tetragonal BeTiNi2 (#123) by PBEsol => density of states within about 0.4 eV of the Fermi level 0.693 states/eV per atom, shear modulus (Hill average) 78.74 GPa, Young's modulus (Hill average) 206.6 GPa, elastic constant C11 252.4 GPa, elastic constant C12 132.5 GPa, elastic constant C13 149.8 GPa
monoclinic Li4Cd2SiGeO8 (#5) by PBE => mean electron effective mass 0.45 electron masses
ordered Mg0.25Cd0.75, (111) film, approx. thickness 10 Å, Pd instead of the outermost Cd by PBE => work function 4.18 eV
MgRh, (110) film, approx. thickness 11 Å, Ni instead of the outermost Rh by PBEsol => mean distance to the nearest neighbour 2.574 Å, height between the outermost atoms 8.903 Å, distance from a replaced site to the nearest atom of the rest of the film 2.498 Å
Al2AsSb (R3m), P substituting for Sb, 1 in 7 by PBEsol => lattice constant a 4.151 Å, lattice constant c 20.38 Å, mean distance from the doped site to its 4 nearest neighbours 2.388 Å, change in volume per atom -2.704 %
rhombohedral Li8ZrO6 (#148) by HSE06@PBE => calculated widest gap near the Fermi level 6.997 eV, calculated gap between filled and empty levels 6.997 eV
tetragonal yttrium tetraboride (#127) by PBE => density of states within about 0.4 eV of the Fermi level 0.106 states/eV per atom
monoclinic W3MoS6Se2 (#8), sheet, N = 2 layers by optB88-vdW (remark: doubtful) => ionization potential 5.17 eV
(010) monoclinic PtPdGeSi surface (#11), 5.4 Å thick layer by PBEsol => density of states within about 0.2 eV of the Fermi level 0.473 states/eV per atom
orthorhombic IrPtGeSi (#26) by MACE-MPA-0 (machine-learned potential) => formation energy -0.54 eV per atom
(100) tetragonal ordered ZnSe0.8Te0.2 surface (#119), 6.1 Å thick layer by PBEsol => calculated band gap 1.56 eV
β-germanium(IV) nitride, C on the N site (CN) (site 2 of 2), 1 out of 16 by PBE+D3(BJ) => net spin moment of the cell 1 μB, largest spin moment on one atom 0.878 μB
Ti3Ta2Si3 (Ama2) by PBE => density of states within about 0.4 eV of the Fermi level 0.771 states/eV per atom
4H-gallium(II) selenide, sheet, 1 ML by PBE+D3(BJ) => electron affinity 3.81 eV [measured: GaSe (phase not stated): electron affinity 3.35 eV]
(110) chalcopyrite MgSnAs2 surface (#122), 4.3 Å thick layer by PBE => electron affinity 4.15 eV
monoclinic SnSSe (#8), sheet, 1 ML by optB88-vdW (remark: doubtful) => electron affinity 5.41 eV
germanium monophosphide, sheet by PBEsol+D3 => ionization potential 5.59 eV
(010) B19′ NiTi surface, 11.9 Å thick layer by PBE => work function 4.26 eV
rock-salt TiN (Fm-3m), (001) surface, 12.6 Å film by AM05 => density of states within about 0.2 eV of the Fermi level 0.342 states/eV per atom
Mg2SnSiN4 (I-4), Ga substituting for Sn, 1 in 4 by PBE => substitution energy 0.61 eV
orthorhombic platinum digermanide (#58), neutral antisite Pt on the Ge sublattice (PtGe), Pt-rich environment, 24 atoms per supercell by vdW-DF-cx (remark: doubtful: it includes the strain energy of another functional's geometry) => formation energy 0.65 eV
monoclinic ZnIn2TeSe3 (#8) by PBE+D3(BJ) => volume 29.0 Å³ per atom
monoclinic In3Ga2Al3N8 (#6), C on the N site (CN) (site 5 of 8), x_C = 6.25% by HSE06 => calculated gap between filled and empty levels 1.039 eV, net spin moment of the cell 1 μB, largest spin moment on one atom 0.334 μB
monoclinic In2GaAlN4 (#4), neutral native Al interstitial (Al_i), 32 atoms per supercell by PBEsol => largest shift of a host atom 1.430 Å